Crystal	Case	Theory	Remark	Result
gaseous AlEt2	name: diethylaluminium	ωB97X-D3(BJ)	-	Al partial atomic charge (Hirshfeld) 0.36 e; q_Hirshfeld per Et ligand -0.18 e; spin population (Hirshfeld) of the aluminum atom 0.76; Hirshfeld spin population on each ethyl ligand 0.12
face-centered cubic Rh	Nb(Rh)–V(Rh) center, minimum-energy geometry along the jump path	RPBE	a rival form or path lies close; the same calculation in PBEsol missed its lab check	defect relaxation volume -1.7 Å^3
amorphous In-Ga-Zn-O (In:Ga:Zn = 1:3:6)	O atom (bonded to 3 Zn; 2.81 Å from the defect) at an O vacancy holding two H (charge 0; as two H on metals; the missing O was bonded to 1 In, 1 Ga and 1 Zn; nearest metals Ga at 2.2 Å, Zn at 2.2 Å, In at 2.3 Å, Zn at 3.3 Å and Zn at 3.5 Å)	r2SCAN	not checked against measurements; a learned potential made the glass; with the core hole its sign may differ	initial-state ΔBE(O 1s) vs. the O mean in the defect-free film -0.47 eV; defect-induced initial-state shift in the O 1s binding energy of the same atom 0.22 eV
interstitial H in amorphous In-Ga-O with an In/Ga atomic ratio of 2/1	structure 1, 180 atoms per cell, EF = EC, μ = ½E(H₂)	HSE06 (relaxed in HSE06)	a learned potential made the glass; not checked against measurements	E_form (q = +1, most stable site) -1.27 eV; minimum E_form over sites (q = -1, non-hydride structures omitted at q = -1) 1.09 eV; minimum E_form over sites (q = -1, hydroxyl next to 2 trapped electrons) 0.22 eV
Cl-terminated Si(001)-(2×1)	reaction SiH4(g) + Cl* → H* + SiH3Cl(g) (exchange with a surface group; the two bonds swap partners) at a surface Ge atom next to Ge, lateral cell area of 2.36 nm²	r2SCAN+rVV10	other bonds change too; the saddle covers only a later part of the step	TS distance between the H and Ge atoms that become bonded 1.68 Å; TS distance between the Si and Cl atoms that become bonded 2.64 Å; TS bond length of the H–Si bond that is cleaved 1.63 Å; TS bond length of the Ge–Cl bond that is cleaved 3.15 Å; lower bound on the imaginary mode frequency at the first-order saddle point 163 cm-1
methylated a-SiO₂ (SiOCH model) with 2.8 Si-CH₃ and 1.4 OH per nm²	reaction O-H* + Ru(EtCp)(dmpd) → O-Ru(EtCp)* + Hdmpd (Ru(EtCp)(dmpd) = (2,4-dimethylpentadienyl)(ethylcyclopentadienyl)ruthenium) at a full inhibitor layer of bis(dimethylamino)dimethylsilane (bound by SiMe2(NMe2)2 + H* → SiC4H12N* + C2H7N; 0.7 per nm²), supercell area 1.45 nm², p_gas = 10 Pa	transition-state theory on HSE06-D3(BJ)//r2SCAN+rVV10	not checked against measurements; from a constrained structure, not a true saddle; one patch of a glass that a learned potential made; the slab may have a lower form; the top may be a constrained point on the way into the layer; with estimated vibrations	Arrhenius parameter Ea for the rate constant from the adsorbed state at 250 °C 1.96 eV; lg(k/s⁻¹) for the reaction starting from the adsorbed state, 250 °C -5.1; lg(k_rev/s⁻¹), T = 250 °C 5.8; log10 of the reactive sticking probability at 250 °C -17.2
orthorhombic antipolar ZrO₂ (space group No. 61, Pbca) containing carbon on 3.12% of its cation sites	cell and ions relaxed to zero stress, single Zr₃₁CO₆₄ SQS cell	HSE06 on r2SCAN+rVV10 geometries	not checked against measurements	highest occupied energy level vs. that of the polar Pca2_1 polymorph, aligned on the anions 0.01 eV; conduction band minimum relative to that of the polar Pca21 phase (aligned at the anions) -0.11 eV
one excess H2O in molecular or dissociated (2 OH) form in a-InGaZnO₄ generated by melt quenching at 270 K/ps	at a site beside a void where it rests at charge 0 as two hydroxyls, with O bonded to Zn at 2.12 Å, In at 2.20 Å, In at 2.26 Å, and O bonded to Zn at 1.92 Å, In at 2.10 Å	r2SCAN	a learned potential made the glass; not checked against measurements, and a related check on crystals missed; one site in one model; includes a lasting rearrangement of the glass	energy difference ΔE (two hydroxyls minus intact molecule) -0.89 eV